First-principles data

The band of the symmetric Rh-Si stretch of SiH bonded to three Rh (one mode per cell) at the reacting site after the step SiH2Cl* → SiH2* + Cl* (earlier: SiH2Cl2 dissociates at its bond to Cl) on bare rhodium (111) substrate (cell covering 1.0 square nanometres) was studied in DFT-PBEsol (remark: such values missed their lab check in r2SCAN+rVV10; the product may have lower forms), where its harmonic normal-mode frequency equals 435 cm-1.
Al on Ga's site next to a vacancy of Ga in wurtzite GaN in P63mc (charge -3, C1 symmetry, local vibrational mode: the 2nd highest of 5 found about its light atoms, mostly of atoms other than the defect's Al) was studied in RPBE at r²SCAN's lattice (remark: may lie within the host's longitudinal optical band), where its mode frequency (harmonic) equals 743 cm-1.